Simulation summary

the entrance-channel complex of the gas-phase PtF6 + CH3CH2OH → Pt(CH3CH2O)F5 + HF protolysis (triplet) was studied in ωB97X-D3(BJ), where its H-F bond distance (bond that forms during the reaction) equals 1.18 Å and its H-F MBO (bond formed on reaction) equals 0.46.

the entrance-channel complex of the gas-phase PtF6 + N2H4 → Pt(NH2NH)F5 + HF protolysis (triplet) was studied in ωB97X-D3(BJ), where its H-F bond distance (bond that forms during the reaction) equals 1.54 Å and its H-F MBO (bond formed on reaction) equals 0.15.